At the r²SCAN+rVV10 level, In4SeS3 (Pmn21) shows a per-atom electron population of the occupied In(5s) states of 1.3, a centroid of the occupied In 5s PDOS (E_VBM = 0) of -3.88 eV, a per-atom electron population of the occupied In(5p) states of 1.3, a per-atom electron population of the occupied Se(4p) states of 4.5, a centroid of the occupied Se 4p PDOS (E_VBM = 0) of -2.66 eV and a per-atom electron population of the occupied S(3p) states of 4.7. At the r²SCAN level, V2Ba2Te2O11 (P21/m) shows a per-atom electron population of the occupied Ba(5p) states of 5.9, a centroid of the occupied Ba 5p PDOS (E_VBM = 0) of -10.29 eV, a per-atom electron population of the occupied V(3d) states of 3.0, a centroid of the occupied V 3d PDOS (E_VBM = 0) of -2.95 eV, a per-atom electron population of the occupied Te(5s) states of 1.4 and a centroid of the occupied Te 5s PDOS (E_VBM = 0) of -7.80 eV. According to r²SCAN, LiBaPu2N4 (Cmcm) has a per-atom electron population of the occupied Ba(5p) states of 5.9, a mean energy of the filled barium 5p states measured from the Fermi level of -12.65 eV, a per-atom electron population of the occupied Pu(6d) states of 1.8, a mean energy of the filled plutonium 6d states measured from the Fermi level of -3.01 eV, a per-atom electron population of the occupied Pu(5f) states of 5.0 and a mean energy of the filled plutonium 5f states measured from the Fermi level of -1.35 eV. According to r²SCAN+rVV10, BiInY2 (Cmcm) has a per-atom electron population of the occupied Bi(6s) states of 1.6, a mean energy of the filled bismuth 6s states measured from the Fermi level of -10.95 eV, a per-atom electron population of the occupied Bi(6p) states of 3.9 and a mean energy of the filled bismuth 6p states measured from the Fermi level of -2.41 eV. According to r²SCAN+U, Ni9Zn2O13 (C2/m) has a per-atom electron population of the occupied Zn(3d) states of 9.9, a mean energy of the filled zinc 3d states measured from the Fermi level of -5.11 eV, a per-atom electron population of the occupied Ni(3d) states of 8.2, a mean energy of the filled nickel 3d states measured from the Fermi level of -3.15 eV, a per-atom electron population of the occupied O(2p) states of 5.1 and a mean energy of the filled oxygen 2p states measured from the Fermi level of -3.52 eV. At the r²SCAN+rVV10 level, K2HgPo (Fm-3m) shows a per-atom electron population of the occupied K(3p) states of 6.0, a centroid of the occupied K 3p PDOS (E_VBM = 0) of -13.99 eV, a per-atom electron population of the occupied Hg(5d) states of 10, a centroid of the occupied Hg 5d PDOS (E_VBM = 0) of -6.36 eV, a per-atom electron population of the occupied Po(6p) states of 5.3 and a centroid of the occupied Po 6p PDOS (E_VBM = 0) of -0.71 eV. According to r²SCAN+rVV10, C18H22N4O8 (P-1) has a per-atom electron population of the occupied C(2p) states of 2.6, a centroid of the occupied C 2p PDOS (E_VBM = 0) of -5.16 eV, a per-atom electron population of the occupied H(1s) states of 0.6, a centroid of the occupied H 1s PDOS (E_VBM = 0) of -6.85 eV, a per-atom electron population of the occupied O(2p) states of 4.7 and a centroid of the occupied O 2p PDOS (E_VBM = 0) of -4.00 eV. At the r²SCAN+rVV10 level, Rb2Cs5OCl (Cmc21) shows a per-atom electron population of the occupied Cs(5p) states of 5.9, a mean energy of the filled cesium 5p states measured from the Fermi level of -10.61 eV, a per-atom electron population of the occupied Rb(4p) states of 6.0, a mean energy of the filled rubidium 4p states measured from the Fermi level of -13.69 eV, a per-atom electron population of the occupied O(2p) states of 5.4 and a mean energy of the filled oxygen 2p states measured from the Fermi level of -1.84 eV. According to r²SCAN, InPtNiZr (F-43m) has a per-atom electron population of the occupied In(5s) states of 1.2, a mean energy of the filled indium 5s states measured from the Fermi level of -6.85 eV, a per-atom electron population of the occupied In(5p) states of 2.5 and a mean energy of the filled indium 5p states measured from the Fermi level of -3.59 eV. At the r²SCAN level, Zn3AuBa2Ge4 (P-4m2) shows a per-atom electron population of the occupied Ba(5p) states of 6.0, a mean energy of the filled barium 5p states measured from the Fermi level of -13.41 eV, a per-atom electron population of the occupied Au(5d) states of 9.7, a mean energy of the filled gold 5d states measured from the Fermi level of -4.77 eV, a per-atom electron population of the occupied Zn(3d) states of 10 and a mean energy of the filled zinc 3d states measured from the Fermi level of -7.48 eV. According to r²SCAN+rVV10, CdNaCl3 (R-3) has a per-atom electron population of the occupied Cd(4d) states of 10, a centroid of the occupied Cd 4d PDOS (E_VBM = 0) of -6.22 eV, a per-atom electron population of the occupied Cl(3p) states of 5.7 and a centroid of the occupied Cl 3p PDOS (E_VBM = 0) of -1.12 eV. According to r²SCAN, Ti2Si3 (Fmmm) has a per-atom electron population of the occupied Ti(3d) states of 3.1, a mean energy of the filled titanium 3d states measured from the Fermi level of -2.21 eV, a per-atom electron population of the occupied Si(3p) states of 2.9 and a mean energy of the filled silicon 3p states measured from the Fermi level of -4.28 eV. According to r²SCAN, ordered Hf0.75Zr0.25C (Pm-3m) has a per-atom electron population of the occupied Hf(5d) states of 2.7, a per-atom electron population of the occupied Zr(4d) states of 2.8, a per-atom electron population of the occupied C(2p) states of 3.3 and a mean energy of the filled carbon 2p states measured from the Fermi level of -2.76 eV. According to r²SCAN, In4Sc5La (P4/mmm) has a per-atom electron population of the occupied La(5d) states of 2.7, a mean energy of the filled lanthanum 5d states measured from the Fermi level of -1.16 eV, a per-atom electron population of the occupied La(4f) states of 0.1, a mean energy of the filled lanthanum 4f states measured from the Fermi level of -0.64 eV, a per-atom electron population of the occupied Sc(3d) states of 1.8 and a mean energy of the filled scandium 3d states measured from the Fermi level of -1.35 eV. At the r²SCAN+U level, IrCoCa2O6 (P21/c) shows a per-atom electron population of the occupied Co(3d) states of 7.1, a centroid of the occupied Co 3d PDOS (E_VBM = 0) of -2.94 eV, a per-atom electron population of the occupied Ir(5d) states of 6.1, a centroid of the occupied Ir 5d PDOS (E_VBM = 0) of -5.03 eV, a per-atom electron population of the occupied O(2p) states of 5.1 and a centroid of the occupied O 2p PDOS (E_VBM = 0) of -3.04 eV. According to r²SCAN+rVV10, C21H12ClN3O (P-1) has a per-atom electron population of the occupied N(2p) states of 3.5, a centroid of the occupied N 2p PDOS (E_VBM = 0) of -3.68 eV, a per-atom electron population of the occupied Cl(3p) states of 5.1 and a centroid of the occupied Cl 3p PDOS (E_VBM = 0) of -3.36 eV. According to r²SCAN, Al4Zn2Ba3 (C2/m) has a per-atom electron population of the occupied Ba(5p) states of 6.0, a mean energy of the filled barium 5p states measured from the Fermi level of -13.92 eV, a per-atom electron population of the occupied Zn(3d) states of 10, a mean energy of the filled zinc 3d states measured from the Fermi level of -7.34 eV, a per-atom electron population of the occupied Al(3p) states of 3.0 and a mean energy of the filled aluminum 3p states measured from the Fermi level of -1.89 eV. At the r²SCAN+rVV10 level, Ba7TeSe5 (Cmcm) shows a per-atom electron population of the occupied Ba(5p) states of 6.0, a mean energy of the filled barium 5p states measured from the Fermi level of -14.71 eV, a per-atom electron population of the occupied Te(5s) states of 1.9, a mean energy of the filled tellurium 5s states measured from the Fermi level of -11.91 eV, a per-atom electron population of the occupied Te(5p) states of 5.4 and a mean energy of the filled tellurium 5p states measured from the Fermi level of -3.61 eV. According to r²SCAN, VCu3O6 (Cmc21) has a per-atom electron population of the occupied Cu(3d) states of 9.1, a centroid of the occupied Cu 3d PDOS (E_VBM = 0) of -2.54 eV, a per-atom electron population of the occupied V(3d) states of 3.0, a centroid of the occupied V 3d PDOS (E_VBM = 0) of -3.85 eV, a per-atom electron population of the occupied O(2p) states of 4.9 and a centroid of the occupied O 2p PDOS (E_VBM = 0) of -3.36 eV. According to r²SCAN, MgRh4Si6 (I-42m) has a per-atom electron population of the occupied Rh(4d) states of 8.4, a mean energy of the filled rhodium 4d states measured from the Fermi level of -4.02 eV, a per-atom electron population of the occupied Si(3p) states of 2.7 and a mean energy of the filled silicon 3p states measured from the Fermi level of -4.14 eV. According to r²SCAN+rVV10, Ga2CaTe4 (Cccm) has a per-atom electron population of the occupied Ga(4s) states of 1.2, a centroid of the occupied Ga 4s PDOS (E_VBM = 0) of -6.67 eV, a per-atom electron population of the occupied Ga(4p) states of 1.9, a per-atom electron population of the occupied Te(5s) states of 1.7, a centroid of the occupied Te 5s PDOS (E_VBM = 0) of -10.62 eV and a per-atom electron population of the occupied Te(5p) states of 4.5. According to r²SCAN+rVV10, K2Ag2SnS4 (P2/c) has a per-atom electron population of the occupied Sn(5p) states of 2.0, a per-atom electron population of the occupied S(3p) states of 4.9 and a centroid of the occupied S 3p PDOS (E_VBM = 0) of -2.21 eV. At the r²SCAN level, C-type gallium metaphosphate shows a per-atom electron population of the occupied Ga(4s) states of 0.5, a centroid of the occupied Ga 4s PDOS (E_VBM = 0) of -7.55 eV, a per-atom electron population of the occupied Ga(4p) states of 0.8, a centroid of the occupied Ga 4p PDOS (E_VBM = 0) of -5.33 eV, a per-atom electron population of the occupied P(3p) states of 1.1 and a centroid of the occupied P 3p PDOS (E_VBM = 0) of -5.83 eV. At the r²SCAN level, PdCo2Sc4 (R-3m) shows a per-atom electron population of the occupied Sc(3d) states of 1.9, a mean energy of the filled scandium 3d states measured from the Fermi level of -1.61 eV, a per-atom electron population of the occupied Co(3d) states of 8.0, a mean energy of the filled cobalt 3d states measured from the Fermi level of -1.58 eV, a per-atom electron population of the occupied Pd(4d) states of 9.2 and a mean energy of the filled palladium 4d states measured from the Fermi level of -3.93 eV.